DFT results

## tetragonal (P42/nmc) Hf0.5Zr0.5O2 with Ca on 6.25% of the cation sites and Ta on 12.5% of the cation sites, stress-free, one quasi-random Hf13Zr13Ta4Ca2O64 cell
r²SCAN+rVV10 results
remark: not checked against measurements; the tetragonal cell is distorted, and is tetragonal only on average
average high-frequency dielectric constant ε_∞: 4.84